Calculations on SnH₃Br (#36) with MACE-MPA-0+D3(BJ) (machine-learned potential) (remark: doubtful: it relaxed to a cell whose proportions differ from the given one's by over 8%) yield an E_form of -0.15 eV/atom.

With N12, we obtain for AlInTa₂O₈ (#8) (remark: doubtful: it includes the strain energy of another functional's geometry) an E_form of -2.57 eV/atom.